Calculated properties

Crystal  Symmetry  System  Method  Remark  Result
AlNiTaW  F-43m  -  DFT (PBEsol)  -  second-order elastic constant C44 69.11 GPa; Poisson's ratio (Voigt–Reuss–Hill average) 0.366; polycrystalline longitudinal sound velocity 4.717 km/s; speed of sound (shear waves, polycrystal) 2.170 km/s; Debye temperature derived from elastic moduli 297.3 K
AlCu6Ni  P4/mmm  -  MACE-MPA-0 (machine-learned potential)  -  second-order elastic constant C44 93.27 GPa; Poisson's ratio (Voigt–Reuss–Hill average) 0.324; polycrystalline longitudinal sound velocity 5.078 km/s; speed of sound (shear waves, polycrystal) 2.594 km/s; Debye temperature derived from elastic moduli 377.4 K
Cu6LuN8  Fm-3m  on the lattice of LuCu6O8  DFT (PBEsol)  -  second-order elastic constant C44 34.88 GPa; largest on-site spin moment 0.265 Bohr magnetons; Poisson's ratio (Voigt–Reuss–Hill average) 0.401; polycrystalline longitudinal sound velocity 5.378 km/s; speed of sound (shear waves, polycrystal) 2.190 km/s; Debye temperature derived from elastic moduli 315.6 K
CrMoO6  P4/mmm  -  SevenNet-l3i5 (machine-learned potential)  -  second-order elastic constant C44 33.80 GPa; Poisson's ratio (Voigt–Reuss–Hill average) 0.294; polycrystalline longitudinal sound velocity 8.239 km/s; speed of sound (shear waves, polycrystal) 4.448 km/s; Debye temperature derived from elastic moduli 619.4 K
Al3NiS6  R-3  -  PET-OMat-S (machine-learned potential)  -  second-order elastic constant C44 20.24 GPa; Poisson's ratio (Voigt–Reuss–Hill average) 0.264; polycrystalline longitudinal sound velocity 5.811 km/s; speed of sound (shear waves, polycrystal) 3.290 km/s; Debye temperature derived from elastic moduli 419.7 K
ordered Si0.5Ge0.5  P-6m2  -  MACE-MPA-0 (machine-learned potential)  -  second-order elastic constant C44 40.82 GPa; Poisson's ratio (Voigt–Reuss–Hill average) 0.262; empirical-model Hv 7.051 GPa; polycrystalline longitudinal sound velocity 6.147 km/s; speed of sound (shear waves, polycrystal) 3.492 km/s; Debye temperature derived from elastic moduli 413.5 K
LaNiO6I  P312  -  DFT (PBEsol)  -  second-order elastic constant C44 57.91 GPa; largest on-site spin moment 1.554 Bohr magnetons; Poisson's ratio (Voigt–Reuss–Hill average) 0.335; polycrystalline longitudinal sound velocity 5.855 km/s; speed of sound (shear waves, polycrystal) 2.918 km/s; Debye temperature derived from elastic moduli 411.6 K
Al4Co2Cu  R-3m  -  MACE-MPA-0 (machine-learned potential)  -  second-order elastic constant C44 53.82 GPa; Poisson's ratio (Voigt–Reuss–Hill average) 0.294; polycrystalline longitudinal sound velocity 6.670 km/s; speed of sound (shear waves, polycrystal) 3.601 km/s; Debye temperature derived from elastic moduli 507.6 K
Ir4Mg3Si  I4/mmm  -  PET-MAD-S 1.6 (machine-learned potential)  -  second-order elastic constant C44 104.6 GPa; Poisson's ratio (Voigt–Reuss–Hill average) 0.253; polycrystalline longitudinal sound velocity 4.922 km/s; speed of sound (shear waves, polycrystal) 2.830 km/s; Debye temperature derived from elastic moduli 388.2 K
AlBi2FeO6  P4/mmm  -  MACE-MPA-0 (machine-learned potential)  -  second-order elastic constant C44 96.86 GPa; Poisson's ratio (Voigt–Reuss–Hill average) 0.230; polycrystalline longitudinal sound velocity 5.432 km/s; speed of sound (shear waves, polycrystal) 3.217 km/s; Debye temperature derived from elastic moduli 468.9 K
Cu15Ni  P-6m2  -  SevenNet-0 (machine-learned potential)  -  second-order elastic constant C44 37.52 GPa; Poisson's ratio (Voigt–Reuss–Hill average) 0.369; polycrystalline longitudinal sound velocity 4.687 km/s; speed of sound (shear waves, polycrystal) 2.136 km/s; Debye temperature derived from elastic moduli 315.7 K
Co8Ga  I4/mmm  -  MACE-MPA-0 (machine-learned potential)  -  second-order elastic constant C44 122.0 GPa; Poisson's ratio (Voigt–Reuss–Hill average) 0.296; polycrystalline longitudinal sound velocity 5.752 km/s; speed of sound (shear waves, polycrystal) 3.097 km/s; Debye temperature derived from elastic moduli 459.4 K
K2P2Rb2Zn  R-3m  -  PET-OMat-S (machine-learned potential)  -  second-order elastic constant C44 4.67 GPa; Poisson's ratio (Voigt–Reuss–Hill average) 0.290; polycrystalline longitudinal sound velocity 3.213 km/s; speed of sound (shear waves, polycrystal) 1.748 km/s; Debye temperature derived from elastic moduli 173.9 K
AlCo2Cu2PbTi2  P-4m2  -  SevenNet-l3i5 (machine-learned potential)  -  second-order elastic constant C44 48.12 GPa; Poisson's ratio (Voigt–Reuss–Hill average) 0.386; polycrystalline longitudinal sound velocity 4.552 km/s; speed of sound (shear waves, polycrystal) 1.960 km/s; Debye temperature derived from elastic moduli 273.5 K
NiPd3Sb6Sn2  R-3  -  MACE-MPA-0 (machine-learned potential)  -  second-order elastic constant C44 21.65 GPa; Poisson's ratio (Voigt–Reuss–Hill average) 0.381; polycrystalline longitudinal sound velocity 3.605 km/s; speed of sound (shear waves, polycrystal) 1.583 km/s; Debye temperature derived from elastic moduli 187.2 K
CrPt6P  P4/mmm  -  MACE-MPA-0 (machine-learned potential)  -  second-order elastic constant C44 56.72 GPa; Poisson's ratio (Voigt–Reuss–Hill average) 0.382; polycrystalline longitudinal sound velocity 4.101 km/s; speed of sound (shear waves, polycrystal) 1.794 km/s; Debye temperature derived from elastic moduli 243.9 K
Mn2Mo  P6_3/mmc  -  SevenNet-0 (machine-learned potential)  -  second-order elastic constant C44 38.57 GPa; Poisson's ratio (Voigt–Reuss–Hill average) 0.409; polycrystalline longitudinal sound velocity 5.586 km/s; speed of sound (shear waves, polycrystal) 2.189 km/s; Debye temperature derived from elastic moduli 319.4 K
FeIn5Rh4  P4/mmm  -  MACE-MPA-0 (machine-learned potential)  -  second-order elastic constant C44 73.95 GPa; Poisson's ratio (Voigt–Reuss–Hill average) 0.353; polycrystalline longitudinal sound velocity 4.281 km/s; speed of sound (shear waves, polycrystal) 2.039 km/s; Debye temperature derived from elastic moduli 266.2 K
Fe4Ni5Pd4  I4/m  -  EAM (force field)  -  second-order elastic constant C44 79.55 GPa; Poisson's ratio (Voigt–Reuss–Hill average) 0.368; polycrystalline longitudinal sound velocity 4.655 km/s; speed of sound (shear waves, polycrystal) 2.125 km/s; Debye temperature derived from elastic moduli 307.0 K
Al7NP3As3  R3m  -  SevenNet-0 (machine-learned potential)  -  second-order elastic constant C44 29.46 GPa; Poisson's ratio (Voigt–Reuss–Hill average) 0.391; empirical-model Hv 2.916 GPa; polycrystalline longitudinal sound velocity 5.954 km/s; speed of sound (shear waves, polycrystal) 2.517 km/s; Debye temperature derived from elastic moduli 310.8 K
IrMgMnPt  F-43m  -  HSE06 hybrid DFT  not the ground state  second-order elastic constant C44 108.8 GPa; largest on-site spin moment 4.262 Bohr magnetons; Poisson's ratio (Voigt–Reuss–Hill average) 0.299; polycrystalline longitudinal sound velocity 4.491 km/s; speed of sound (shear waves, polycrystal) 2.403 km/s; Debye temperature derived from elastic moduli 325.0 K
PdPtSc2  P4/mmm  -  PET-OMat-S (machine-learned potential)  -  second-order elastic constant C44 48.83 GPa; Poisson's ratio (Voigt–Reuss–Hill average) 0.356; polycrystalline longitudinal sound velocity 4.397 km/s; speed of sound (shear waves, polycrystal) 2.077 km/s; Debye temperature derived from elastic moduli 264.8 K
Sr2AsBr  R-3m  -  SevenNet-l3i5 (machine-learned potential)  -  second-order elastic constant C44 15.93 GPa; Poisson's ratio (Voigt–Reuss–Hill average) 0.288; polycrystalline longitudinal sound velocity 3.506 km/s; speed of sound (shear waves, polycrystal) 1.913 km/s; Debye temperature derived from elastic moduli 196.7 K
AsCNbZr  P-3m1  P-3m1 order with 15% unlike pairs  PET-MAD-S 1.6 (machine-learned potential)  -  second-order elastic constant C44 145.8 GPa; highest Γ-point phonon frequency of the simulation cell 522.8 1/cm; energy relative to the P-3m1 ordering with 10% unlike pairs 19.57 meV per atom; Poisson's ratio (Voigt–Reuss–Hill average) 0.228; polycrystalline longitudinal sound velocity 6.582 km/s; speed of sound (shear waves, polycrystal) 3.907 km/s